DFT results

Meep, on r2SCAN predicts that Sr2NiTaO6 in I4/m has a wire-grid extinction ratio at 365 nm of 5.5 dB and a wire-grid transmittance at 365 nm of 81 %.
Meep, on r2SCAN predicts that tungsten digermanide in I4/mmm, #139 has a wire-grid extinction ratio at 365 nm of 43.7 dB and a wire-grid transmittance at 365 nm of 63 %.
Meep, on r2SCAN gives Ti$_{2}$GaC MAX phase in P6$_{3}$/mmc, #194 a wire-grid extinction ratio at 365 nm of 29.1 dB and a wire-grid transmittance at 365 nm of 65 %.
Meep, on r2SCAN with the gap of HSE06 gives double perovskite Sr$_{2}$TbRuO$_{6}$ a wire-grid extinction ratio at 365 nm of 6.3 dB and a wire-grid transmittance at 365 nm of 81 %.
Meep, on PBEsol gives Y4BS3 in Cmmm (gap: HSE06, wavelength: 365, period: 100, width: 30, height: 150) a wire-grid extinction ratio at 365 nm of 11.6 dB and a wire-grid transmittance at 365 nm of 71 %.
Meep, on r2SCAN+U with the gap of HSE06 gives Cu$_{2}$VO$_{3}$(AsO$_{4}$) in Cm, #8 a wire-grid extinction ratio at 365 nm of 0.0 dB and a wire-grid transmittance at 365 nm of 96 %.
Meep, on r2SCAN predicts that Ti$_{2}$ZnN MAX phase has a wire-grid extinction ratio at 365 nm of 23.1 dB and a wire-grid transmittance at 365 nm of 65 %.
Meep, on PBEsol gives HfIn$_{4}$C$_{4}$ in P$\bar{3}$m1, #164 (gap: own, wavelength: 365, period: 100, width: 30, height: 150) a wire-grid extinction ratio at 365 nm of 34.7 dB and a wire-grid transmittance at 365 nm of 64 %.
Meep, on r2SCAN gives LiBa$_{2}$Ge in R3m, #160 a wire-grid extinction ratio at 365 nm of 12.4 dB and a wire-grid transmittance at 365 nm of 59 %.
Meep, on r2SCAN predicts that Er4HgS2 in Cmcm has a wire-grid extinction ratio at 365 nm of 17.5 dB and a wire-grid transmittance at 365 nm of 64 %.
Meep, on r2SCAN predicts that Hf$_{6}$Sn$_{2}$As in P$\bar{6}$2m, #189 has a wire-grid extinction ratio at 365 nm of 28.3 dB and a wire-grid transmittance at 365 nm of 65 %.
Meep, on r2SCAN gives Nd$_{5}$ZnSe$_{4}$ in I4/m, #87 a wire-grid extinction ratio at 365 nm of 9.0 dB and a wire-grid transmittance at 365 nm of 67 %.
Meep, on r2SCAN gives Ti$_{2}$FeRu$_{2}$Rh$_{3}$B$_{2}$ in Pbam, #55 a wire-grid extinction ratio at 365 nm of 38.1 dB and a wire-grid transmittance at 365 nm of 67 %.
Meep, on r2SCAN predicts that Sc$_{4}$SiTe$_{3}$ in P2/c, #13 (gap: HSE06, wavelength: 365, period: 40, width: 12, height: 150) has a wire-grid extinction ratio at 365 nm of 18.3 dB and a wire-grid transmittance at 365 nm of 83 %.
Meep, on r2SCAN gives Ba4BiO6 in R-3c a wire-grid extinction ratio at 365 nm of 1.7 dB and a wire-grid transmittance at 365 nm of 92 %.
Meep, on r2SCAN+rVV10 predicts that Ti$_{5}$NbC$_{3}$ in C2/m, #12 (gap: HSE06, wavelength: 365, period: 100, width: 30, height: 150) has a wire-grid extinction ratio at 365 nm of 26.4 dB and a wire-grid transmittance at 365 nm of 66 %.